First-principles data

With HSE06 on r2SCAN geometries, we obtain for an O atom (bonded to 2 In and 1 Ga; 2.19 Å from the defect) at an O vacancy (charge 0; the missing O was bonded to 1 In and 2 Ga; nearest metals Ga at 1.7 Å, In at 2.0 Å, Ga at 2.1 Å, Ga at 3.0 Å and Zn at 3.3 Å) in amorphous InGaZnO4 cooled from the melt at 270 K/ps (remark: such values missed their lab check; a learned potential made the glass) a ¹⁷O C_Q of 4.22 MHz.